Calculated properties

B2 PdAl in Pm-3m, +1% biaxial strain in the (110) plane | PBEsol | density of states N(E) averaged over approximately EF ± 0.2 eV 0.317 states/eV per atom | Fermi-surface average of vF 10.42 10⁵ m/s | elastic strain energy 2.262 meV/atom | avg. in-plane stress (+ = tension) 2.653 GPa
wurtzite AlN in P63mc, -1.6% biaxial strain in the (0001) plane | PBEsol+D3(BJ) | elastic strain energy 7.960 meV/atom | avg. in-plane stress (+ = tension) -7.867 GPa
CaSi₂ in Fm3̄m | PET-MAD-S 1.6 (machine-learned potential) | relative total energy (R3̄m phase taken as zero) 976.7 meV/atom
HfNb3O8 in Pmmm, +0.8% biaxial strain in the (001) plane | PBE | density of states N(E) averaged over approximately EF ± 0.4 eV 0.501 states/eV per atom | elastic strain energy 2.866 meV/atom | avg. in-plane stress (+ = tension) 3.897 GPa
SiGe in Pmma, +1.2% uniaxial strain along [001] | PBE | longest Ge bond length in the first coordination shell 2.471 Å | average lateral strain -0.301 %
Hg₃Zn₃STe₅ in P3m1 | PBEsol | ΔEf -0.24 eV per atom
MnTiO₂Br₂ in Pmm2 | vdW-DF-cx | theoretical bandgap energy 0.22 eV
TiMoSe₄ in P6̄m2, +0.75% uniaxial deformation along [0001] | PBE+D3(BJ) | length of lattice vector a 3.353 Å | unit-cell parameter c 12.60 Å | mass per unit volume 6.223 g cm⁻³ | average distance from each atom to its closest neighbor 2.540 Å | min. Mo–1NN distance 2.542 Å | longest Mo bond length in the first coordination shell 2.542 Å